DFT results

Si2C3 (space group Imma) was studied in r2SCAN+D3(BJ), where its density of states within about 0.2 eV of the Fermi level equals 0.208 states/eV per atom.

Within TASK, Fe5Al (space group C2/m) (spins ferromagnetic) is found to have a density of states within about 0.2 eV of the Fermi level of 0.661 states/eV per atom, a spin polarisation near the Fermi level of -53.38 % and a largest spin moment on one atom of 2.695 μB.

HfNbPtS6 (space group P3m1) (-1.5% biaxial strain in the (0001) plane) was studied in TASK, where its density of states within about 0.2 eV of the Fermi level equals 0.229 states/eV per atom.

Within BEEF-vdW, Y4Au3Sb (space group I4/mmm) (on the lattice of Ca4Au3Sb) is found to have a density of states within about 0.2 eV of the Fermi level of 0.980 states/eV per atom.